## PdPtSe₂S₂ (No. 2), neutral Pt-on-Se antisite defect (next to 2 Pd and 1 Se), 24-atom supercell, referenced to the pure elements
DFT-PBEsol results
remark: doubtful: it includes the strain energy of another functional's geometry
defect formation energy: 1.7 eV

## Sn₄Ge₂SeTe₅ (No. 156), neutral Ge-on-Te antisite defect (site 1 of 5), 36-atom supercell, referenced to the pure elements
DFT-PBEsol results
remark: doubtful: it includes the strain energy of another functional's geometry
defect formation energy: 1.7 eV